First-principles data

DD-PBE0 on HSE06 geometries predicts that the complex formed by the C interstitial and a substitutional Sb atom in diamond cubic Si (space group Fd-3m, No. 227) (charge +2, spin 1/2, about Cs symmetry, nucleus: Si with 4 Si at 2.29 to 2.36 Å, 3.39 Å from the atom with the most spin, mean of 2 alike) (remark: the isotropic part lacks core polarization) has an A_iso(²⁹Si) of -30.5 MHz and a silicon-29 dipolar hyperfine coupling constant (A∥ − A_iso)/2 of -4.16 MHz.